First-principles data

crystal	symmetry	method	remark	E_mix (ref. InGa6P4Sb3 and InGa6N4Sb3, both Cm) [meV/atom]
InGa6P3NSb3	Cm, #8	PET-OMat-S (machine-learned potential)	doubtful: the cell and its end members may not have kept one structure	33.79